Simulation summary

Q: What does PBE0-D3(BJ)/SMD//B3LYP-D4 give for H3O⁺-assisted hydrolysis of Si(OH)3–OSi(OH)3 (a cluster mimicking SiO2) at the Si–O bond in water (6 additional explicit H₂O, etchant at 1 mol L⁻¹, associative reaction path) (remark: this method missed its lab check; a lower path may exist; probably too high, as the hydronium must stay beside the bond)?
A: The Δ‡G at 25 °C (greatest increase from the reactants or any preceding local minimum) is 77.0 kJ mol⁻¹ and the log10 of the reaction rate per bond in 1/s from the Eyring equation at 25 °C with 1 M etchant is -0.7.

Task: estimate the LC-ωPBE-D3(BJ)/SMD//B3LYP-D4 result for the aqueous cleavage of the Ge-Ge bond of Ge(OGeH3)3-GeH3 (a cluster model of germanium under its native oxide) by HF (3 additional explicit H₂O, etchant at 1 mol L⁻¹, associative reaction path) (remark: this method missed its lab check; ωB97M-V's barriers for Ge and SiGe are far above those from measured etch rates).
Answer: Δ‡G at 25 °C (greatest increase from the reactants or any preceding local minimum) 171.1 kJ mol⁻¹ and log10 of the reaction rate per bond in 1/s from the Eyring equation at 25 °C with 1 M etchant -17.2